orthorhombic platinum monosilicide in Pnma, no. 62, +2% uniaxial strain along [001], other dimensions held by HSE06 -> average DOS within approximately ±0.2 eV of the Fermi level 0.182 states/eV per atom, ΔE vs. the undeformed cell 5.308 meV/atom, uniaxial tensile stress (negative in compression) 5.746 GPa
cubic HgRhNiIn in F-43m, no. 216 by rVV10 -> volume 17.0 Å3/atom
wolframite-type zinc tungsten oxide by HSE06 (remark: without LO-TO splitting) -> highest phonon wavenumber at q = 0 (without LO–TO splitting) 927 1/cm [observed: highest zone-centre phonon = 906.9 cm⁻¹ (wolframite, highest Raman-active mode (Ag); infrared modes not listed, Raman spectroscopy)]
monoclinic Sr<sub>4</sub>YSc<sub>7</sub>O<sub>16</sub> in Pm, no. 6 by r²SCAN+D3(BJ)-ATM -> computed bandgap 4.03 eV
ferroelectric LiNbO3 in R3c, at 3 GPa by HSE06 -> computed minimum direct energy gap 5.205 eV [observed: LiNbO3 (R3c) at ambient pressure: smallest direct gap = 3.9 eV (single crystal, 298 K, direct transition)]
rhombohedral In<sub>2</sub>Ga<sub>2</sub>SbAs<sub>3</sub> in R3m, no. 160 by PBEsol -> bulk modulus B 57 GPa
tetragonal BaZn in P4/mmm, no. 123 by LDA (remark: doubtful: it includes the strain energy of another functional's geometry) -> E<sub>form</sub> -0.08 eV per atom
BaLa2Se3 in P-3m1 by PBEsol (remark: without LO-TO splitting) -> highest phonon wavenumber at q = 0 (without LO–TO splitting) 183 1/cm